Computed values

Crystal; Symmetry; Method; Theoretical Eg (direct) [eV]
Al2As3In; Cc; r2SCAN+D4; 1.775